First-principles data

DFT-r2SCAN predicts that Heusler Co₂MnGa has a net spin moment of 1.10 Bohr magnetons per atom. Experiment gives it a saturation moment per atom of 1.01 μB (cubic Heusler).